Calculated properties

HSE06 predicts that tetragonal TaTiRuO6 [P4_2nm] has a calculated energy band gap of 1.71 eV.
When unstrained AlCu3 (bcc, Im-3m) is measured, the Young's modulus is 81.4 GPa (polycrystal, 873 K). r²SCAN predicts that cubic AlCu3 [Pm-3m] (using the Ni3Al cell parameters) has an electronic DOS in a window of about ±0.2 eV centered on the Fermi energy of 0.267 states/eV per atom, a mean Fermi velocity ⟨vF⟩ of 11.33 10⁵ m/s, a Hill-averaged shear modulus GH of 71.72 GPa, a VRH Young's modulus of 195.3 GPa, an elastic stiffness coefficient c11 of 268.3 GPa and an elastic stiffness coefficient c12 of 219.2 GPa.
HSE06 predicts that orthorhombic InNbHf2 [Cmcm] has a calculated energy band gap of 0.00 eV.
r2SCAN+rVV10 predicts that GeC [Imm2] has a calculated energy band gap of 0.00 eV.
r²SCAN gives trigonal Co3Ru6Mo [P3m1] a V/N of 13.1 A^3/atom.
PBEsol gives Zr4AuIn3 [P4/mmm] an elastic stiffness coefficient c33 of 157.7 GPa, an elastic stiffness coefficient c44 of 86.66 GPa, a Poisson's ratio from the Hill-averaged bulk and shear moduli of 0.294, a longitudinal acoustic velocity (polycrystalline average) of 4.469 km s⁻¹, a transverse elastic wave velocity in the polycrystal of 2.413 km s⁻¹ and an elastic Debye temperature θD of 292.2 K.
MACE-MPA-0 (machine-learned potential) predicts that tetragonal TiCdCs2O4 [I-4] (remark: without LO-TO splitting) has an ω_max(Γ) of 716 cm^-1.
HSE06 gives monoclinic iridium pernitride [P2_1/c] (biaxial ε∥ = -2.25%, (100) plane) a calculated energy band gap of 1.10 eV.
When unstrained BiOBr (P4/nmm) is measured, the smallest direct gap is 3.0 eV (293 K, optical absorption). GW (G0W0 from PBE) predicts that tetragonal BiOBr [P4/nmm] (-1.5% biaxial strain in the (001) plane) has a calculated smallest direct gap of 4.017 eV and a median optical transition energy of 7.139 eV.
SevenNet-l3i5 (machine-learned potential) predicts that monoclinic Sn2ZrHfO8 [Pm] has a lowest Γ-point phonon frequency excluding acoustic modes (imaginary reported as negative) of 66.95 cm^-1.
GLLB-SC predicts that B4P3As [I-42m] (-3% uniaxial strain along [001]) has a calculated smallest direct gap of 1.216 eV.
HSE06+D3(BJ) gives monoclinic C16H6S6 [C2/c] (at 1 GPa) an electron effective mass m* of 2.52 m_e.